DFT results

Q: What does revPBE give for the (101) surface of CsMn2P2 (space group I4/mmm) (10.9 Å film) (remark: doubtful: it includes the strain energy of another functional's geometry)?
A: The surface formation energy is 0.70 J m⁻².

Q: What does PET-OMat-S (machine-learned potential) give for the (010) face of InSc3N4 (space group C2/m, no. 12) (4.9 Å thick film)?
A: The surface formation energy is 2.45 J m⁻².

Task: estimate the r²SCAN result for the (100) face of LiZr (space group P4/nmm, no. 129) (6.0 Å thick film) (remark: doubtful: it includes the strain energy of another functional's geometry).
Answer: surface formation energy 1.18 J m⁻²

Q: What does PET-OMat-S (machine-learned potential) give for the (11-20) surface of WMoN2 (space group P3m1) (8.7 Å film)?
A: The surface formation energy is 1.24 J m⁻².

Q: What does EAM (force field) give for the (111) face of Al3Cu (space group Pm-3m, no. 221) (9.0 Å thick film)?
A: The surface formation energy is 1.09 J m⁻².

Task: estimate the PET-MAD-S 1.6 (machine-learned potential) result for the (001) face of Mo2WSi6 (space group C222, no. 21) (6.6 Å thick film).
Answer: surface formation energy 1.91 J m⁻²

Task: estimate the PET-OMat-S (machine-learned potential) result for the (001) surface of theta-Al2O3 (space group C2/m) (5.5 Å film).
Answer: surface formation energy 0.94 J m⁻²
In experiments on Al2O3 (phase not stated), the mean surface energy is 0.905 J/m² (polycrystal).

Task: estimate the r²SCAN result for the (010) face of GaInPAs (space group Cm, no. 8) (10.3 Å thick film).
Answer: surface formation energy 0.56 J m⁻²

Q: What does GGA-PBEsol give for the (11-20) face of ZnCdSe2 (space group P3m1, no. 156) (8.3 Å thick film)?
A: The surface formation energy is 0.28 J m⁻².

Q: What does SevenNet-0 (machine-learned potential) give for the (100) face of Ga5AsSb4 (space group Imm2, no. 44) (4.3 Å thick film)?
A: The surface formation energy is 0.30 J m⁻².

Task: estimate the SCAN result for the (11-20) face of wurtzite cadmium(II) telluride (6.9 Å thick film) (remark: doubtful: it includes the strain energy of another functional's geometry).
Answer: surface formation energy 0.25 J m⁻²

Q: What does r²SCAN give for the (110) surface of HgTe (space group F-43m) (11.5 Å film)?
A: The surface formation energy is 0.16 J m⁻².

Task: estimate the GGA-PBE result for the (100) face of Ni2GeSi (space group Pmn21, no. 31) (6.8 Å thick film).
Answer: surface formation energy 1.60 J m⁻²

Q: What does PET-OMAD-S (machine-learned potential) give for the (11-20) face of PtPdTe2 (space group P-3m1, no. 164) (6.3 Å thick film)?
A: The surface formation energy is 0.57 J m⁻².

Task: estimate the PET-OMat-S (machine-learned potential) result for the (11-20) surface of CdHgSTe (space group R3m) (4.4 Å film).
Answer: surface formation energy 0.10 J m⁻²

Task: estimate the PET-OMAD-S (machine-learned potential) result for the (001) face of IrNbGe (space group Pnma, no. 62) (3.7 Å thick film).
Answer: surface formation energy 2.09 J m⁻²

Q: What does GGA-PBEsol give for the (101) face of CuAl2-type RhZr2 (8.4 Å thick film)?
A: The surface formation energy is 1.94 J m⁻².

Q: What does GGA-PBEsol give for the (010) face of wurtzite-derived zinc silicon nitride (9.4 Å thick film)?
A: The surface formation energy is 2.18 J m⁻².

Q: What does TPSS give for the (101) face of tetragonal germanium oxide (9.7 Å thick film) (remark: doubtful: it includes the strain energy of another functional's geometry)?
A: The surface formation energy is 1.65 J m⁻².

Q: What does GGA-PBE give for the (001) surface of Ti2NbN3 (space group I4/mmm) (19.2 Å film) (remark: doubtful: it includes the strain energy of another functional's geometry)?
A: The surface formation energy is 1.21 J m⁻².

Q: What does r²SCAN give for the (010) surface of SnSiO4 (space group Cmmm) (9.8 Å film)?
A: The surface formation energy is 1.52 J m⁻².

Task: estimate the GGA-PBE result for the (11-20) face of delafossite copper indium oxide (6.7 Å thick film).
Answer: surface formation energy 0.79 J m⁻²

Task: estimate the PBE+D3(BJ) result for the (110) face of cubic gallium(III) arsenide (18.4 Å thick film) (remark: doubtful: it includes the strain energy of another functional's geometry).
Answer: surface formation energy 0.84 J m⁻²
Measurements on it find a surface energy of 0.76 J/m² ((110) face, fracture surface energy).

Task: estimate the PET-MAD-S 1.6+D3(BJ) (machine-learned potential) result for the (110) surface of zinc-blende InP (space group F-43m) (8.2 Å film).
Answer: surface formation energy 0.85 J m⁻²
In experiments on it, the surface energy is 0.86 J/m² (single crystal, (110) face, indentation bend fracture).

Q: What does GGA-PBE give for the (110) face of cristobalite-like germanium(IV) selenide (space group I-42d, no. 122) (6.1 Å thick film) (remark: doubtful: it includes the strain energy of another functional's geometry)?
A: The surface formation energy is 0.48 J m⁻².

Task: estimate the PET-MAD-S 1.6 (machine-learned potential) result for the (010) surface of InGaAlBSb4 (space group Cm) (8.5 Å film).
Answer: surface formation energy 0.42 J m⁻²

Task: estimate the LDA result for the (10-10) face of MoTaN2 (space group P-3m1, no. 164) (9.9 Å thick film).
Answer: surface formation energy 2.50 J m⁻²

Task: estimate the r²SCAN result for the (010) surface of VGeSn (space group Fdd2) (6.7 Å film) (remark: doubtful: it includes the strain energy of another functional's geometry).
Answer: surface formation energy 0.92 J m⁻²

Task: estimate the GGA-PBE result for the (110) face of tetragonal molybdenum digermanide (9.4 Å thick film).
Answer: surface formation energy 1.65 J m⁻²

Q: What does non-SCC DFTB (tight binding) give for the (11-20) face of C3Si5 (space group R3m, no. 160) (6.4 Å thick film)?
A: The surface formation energy is 1.34 J m⁻².

Task: estimate the GGA-PBE result for the (010) face of SnIn (space group C2/m, no. 12) (5.1 Å thick film) (remark: doubtful: it includes the strain energy of another functional's geometry).
Answer: surface formation energy 0.30 J m⁻²

Q: What does LDA give for the (010) face of TiHfSi2 (space group P21/m, no. 11) (9.3 Å thick film) (remark: doubtful: it includes the strain energy of another functional's geometry)?
A: The surface formation energy is 2.18 J m⁻².